{"compound": "glassy B0.39N0.26H0.35 (1.960 g/cm3)", "method": "r2SCAN with HSE06's shift", "remark": "a learned potential made the glass; this method failed a lab check: refractive index", "RI at 633 nm": 2.075}
{"compound": "glassy ZnO-Ga2O3-SiO2 (molar ratio 64.2:23.5:12.3)", "method": "r2SCAN with HSE06's shift", "remark": "a learned potential made the glass", "RI at 633 nm": 1.888}
{"compound": "glassy Si0.15B0.1C0.43H0.32 (2.327 g/cm3)", "method": "r2SCAN with HSE06's shift", "remark": "a learned potential made the glass; this method failed a lab check: refractive index", "RI at 633 nm": 2.351}
{"compound": "glassy SnO2-In2O3-Ga2O3-ZnO (molar ratio 68.7:12:8.4:10.8)", "method": "r2SCAN with HSE06's shift", "remark": "a learned potential made the glass", "RI at 633 nm": 2.068}